Simulation summary

La$_2$CuGeAl$_6$ [P4mm, No. 99] by HISS -> calculated band gap 0.0 eV
tetragonal Na₂TlSbSe₄ [#121], in the unit cell of Na₂TlPSe₄ by DD-RSH-CAM -> calculated band gap 2.7 eV
Sn$_2$Ge$_2$S$_3$Se [Cm, No. 8], +1% biaxial strain parallel to (001) by PET-OMat-S (machine-learned potential) -> lowest optical phonon at the zone centre (negative if imaginary) 54.12 cm⁻¹
La$_2$H$_2$Te$_2$SeS [Pm, No. 6] by WC (remark: doubtful) -> electron effective mass 1.04 m_e